Calculated properties

orthorhombic Ag4InSn2Sb in Pmm2 | HSE06 (remark: doubtful: it relaxed to a cell whose proportions differ from the given one's by over 8%) | average volume per atom 22.1 Å^3/atom
rhombohedral Sc3Y2Ga2N7 in R3m, -1.2% (0001) biaxial strain | r2SCAN | strain component in the direction normal to (0001) 0.567 %
triclinic Rb4AuI2Cl in P-1 | DD-r2SCANH | calculated smallest valence-to-conduction band gap at the same k-point 5.035 eV
trigonal Pb3SnZn2Te6 in P3m1 | AM05 | ΔHf -0.25 eV per atom
triclinic ordered MgSn0.75Ge0.25As2 in P1 | TPSS (remark: doubtful: it includes the strain energy of another functional's geometry) | ΔHf -0.33 eV per atom
cubic ordered W0.25Mo0.75 in Fm-3m, external pressure of 5 GPa | PBEsol | longitudinal wave velocity of the polycrystalline aggregate 6.235 km s⁻¹ | shear sound speed (polycrystalline) 3.321 km s⁻¹ | θD from the mean sound velocity 446.3 K
monoclinic Sr2Ta2O7 in C2/m, at the lattice parameters of Sr2Bi2O7 | r2SCAN | mean NN distance 1.996 Å | mean bond length between the Ta site and its 4 nearest neighbours 1.885 Å
cubic Rb2ReCl6 in Fm-3m | HSE06 | ΔHf -1.45 eV per atom
rhombohedral YbBO3 in R-3c | TASK | absorption edge at α = 10 μm⁻¹ 8.426 eV | reflectance at 589 nm 6.361 % | n(589 nm) 1.675 | extinction coefficient k at 589 nm 0.000 | n(193 nm) 1.844 | extinction coefficient k at 193 nm 0.000 [observed: YbBO3 (phase not stated): refractive index = 1.812 (at 589 nm, middle principal value)]
rhombohedral In5Ga2P6As in R3m | PBEsol | ΔHf -0.22 eV per atom
cubic Cr7Sn in Pm-3 | r2SCAN (remark: doubtful: two programs disagree under PBEsol) | extinction coefficient k at 589 nm 4.364
cubic WMnFeZn in F-43m, at the lattice parameters of WMnFeAl | PBEsol | average DOS within approximately ±0.2 eV of the Fermi level 0.919 states/eV per atom | mean magnitude of the group velocity on the Fermi surface 1.847 10⁵ m/s | spin polarisation in the vicinity of the Fermi level -74.48 % | polycrystalline shear modulus in the Voigt-Reuss-Hill approximation 113.2 GPa | VRH Young's modulus 296.2 GPa | C11 352.0 GPa
orthorhombic ordered GeSe0.5S1.5 in Pmc2_1 | SG4 | average DOS within approximately ±0.4 eV of the Fermi level 0.097 states/eV per atom
cubic Rb2InBiBr6 in Fm-3m | WC | ΔHf -1.24 eV per atom
trigonal FeMnCo2Pd8 in P-31m | HISS | average DOS within approximately ±0.4 eV of the Fermi level 0.337 states/eV per atom | spin polarisation in the vicinity of the Fermi level -31.78 % | maximum atom-resolved spin moment 4.423 μ_B
TaPt3 in Pm-3m | MS2 | average DOS within approximately ±0.2 eV of the Fermi level 1.220 states/eV per atom | mean magnitude of the group velocity on the Fermi surface 2.627 10⁵ m/s
triclinic C6H12N2S4 in P-1 | r2SCAN+D3(BJ) | lowest ω_opt(Γ) (< 0 if imaginary) 69.08 cm^-1
trigonal Pb3Hg5Te8 in P3m1 | r2SCAN (remark: doubtful: the gap is so narrow that the bands may be crossed or inverted) | calculated E_gap 0.08 eV
In4SbAs3Si4S4 in R3m | PET-OMat-S (machine-learned potential) (remark: without LO-TO splitting) | top zone-centre optical mode 314 cm^-1
monoclinic C2H4Sb4 in Cc, external pressure of 4.5 GPa | LDA | average volume per atom 14.7 Å^3/atom
cubic LiZrIrSn in F-43m | BLYP | lowest ω_opt(Γ) (< 0 if imaginary) 137.0 cm^-1
tetragonal Ca2MgAuN in P4/mmm | r2SCAN | ΔHf -0.78 eV per atom
Zr2CrAg in P4/mmm, on the lattice of Zr2MoAg | PBEsol | average DOS within approximately ±0.2 eV of the Fermi level 1.088 states/eV per atom | mean magnitude of the group velocity on the Fermi surface 2.872 10⁵ m/s
orthorhombic ordered Cd0.75Hg0.25Te in Fmm2 | PET-OMat-S (machine-learned potential) | average volume per atom 36.5 Å^3/atom